When a Ga atom (bonded to 4 O; 3.87 Å from the defect) at an O vacancy holding one H (charge -1; as H on metal; the missing O was bonded to 1 In, 1 Ga and 2 Zn; nearest metals Ga at 1.9 Å, In at 2.2 Å, Zn at 2.2 Å, Zn at 2.7 Å and Zn at 3.6 Å) in amorphous InGaZnO4 cooled from the melt at 270 K/ps is calculated with DFT (r2SCAN) (remark: not checked against measurements; a learned potential made the glass; it may ionize in a larger cell; metals trap two of the electrons, and in HSE06 such forms are almost never as stable as charge +1; without the cell's charged background, about 0.2 eV higher per unit of positive charge; with the core hole its sign may differ), the initial-state contribution to the Ga 1s binding energy shift from the average over Ga atoms in the defect-free film is -0.21 eV and the Ga 1s binding energy shift without final-state effects, relative to the same atom in the absence of the defect is -0.19 eV.